First-principles data

Task: estimate the vdW-DF2 result for the Cr$_{4}$Ni(010) surface (No. 69) (7.7 Å thick layer).
Answer: N(E) within ~0.2 eV of E$_{F}$ 1.222 states/eV per atom